First-principles data

r2SCAN on r2SCAN+rVV10 geometries run on hydroxylated monoclinic HfO2(-111) surface (2.3 terminal OH/nm², 2.3 bridging OH/nm²), surface O atom (bonded to H and Hf, and to Hf of the adsorbate; 0.2 Å above the adsorbate-free surface's top heavy atom) beside intact adsorbed Hf(OtBu)4, surface concentration Γ = 0.57 nm⁻² finished: Bader charge on O in the ground state = -1.31 e, QTAIM charge of O in the presence of the core hole, including the hole's charge = -0.83 e
r²SCAN run on hexagonal lanthana, Al(La)-O(i), charge -2, atom: O with 6 La at 2.44 to 2.76 Å and 8 O at 2.62 to 3.12 Å, part of the defect finished: ground-state Bader charge of O = -1.34 e
r²SCAN run on monoclinic zirconium dioxide, Si(Zr)-Ti(Zr), in the q = 0 charge state finished: q_Bader(O) for one atom 2.8 Å from the defect center = -1.51 e, q_Bader(O) for one atom 2.9 Å from the defect center = -1.30 e, q_Bader(O) for one atom 3.2 Å from the defect center = -1.29 e, q_Bader(Zr) for one atom 3.2 Å from the defect center = 2.66 e, q_Bader(O) for one atom 3.5 Å from the defect center = -1.32 e, q_Bader(O) for one atom 4.0 Å from the defect center = -1.30 e
r²SCAN run on bixbyite yttria, Si(Y)-H(i), net charge +2, at the Y lattice position having 6 O atoms 2.25 to 2.33 Å away finished: q_Bader(O) for one atom 3.7 Å from the defect center = -1.59 e, q_Bader(O) for one atom 3.8 Å from the defect center = -1.46 e, q_Bader(O) for one atom 3.9 Å from the defect center = -1.45 e, q_Bader(O) for one atom 4.0 Å from the defect center = -1.42 e, q_Bader(Y) for one atom 4.2 Å from the defect center = 2.19 e, q_Bader(Y) for one atom 4.6 Å from the defect center = 2.21 e
r²SCAN run on monoclinic gallium(III) oxide, N(O)-S(O), net charge +3, at the O lattice position having 3 Ga atoms 1.84 to 1.94 Å away finished: 2-atom average of the O net atomic charge (Bader) at 4.1 Å from the defect center = -1.29 e, q_Bader(Ga) for one atom 4.5 Å from the defect center = 1.97 e
r2SCAN on r2SCAN+rVV10 geometries run on hydroxylated (0001) surface of α-Al2O3 with a bridging OH density of 15.3 nm⁻², surface O atom (bonded to H and 2 Al, and to Al of the adsorbate; donating 2 H bonds to O; level with the adsorbate-free surface's top heavy atom; one of 2 alike) beside the adsorbed product of the step O-AlMe2* → O-Al(CH2)* + CH4 (earlier: AlMe3 monomer binds at O-H and loses Me as CH4), surface concentration Γ = 0.73 nm⁻² (remark: the product may have lower forms) finished: Bader charge on O in the ground state = -1.57 e, QTAIM charge of O in the presence of the core hole, including the hole's charge = -0.98 e, range of initial-state O 1s core-level shifts among like atoms (max − min) = 0.30 eV
r2SCAN on r2SCAN+rVV10 geometries run on anatase TiO2(001) hydroxylated to 4.7 terminal OH groups/nm², O atom (bonded to H and O, and to Ti of the surface) of intact adsorbed H2O2, surface concentration Γ = 0.78 nm⁻² (remark: the real surface's full reconstruction is left out; less sure, as electrons probably drifted into a level that the hole pulls down) finished: QTAIM charge of O in the presence of the core hole, including the hole's charge = -0.43 e, increase in the adsorbate's Bader electron population with the core hole (an overestimate of the charge transfer) = 0.25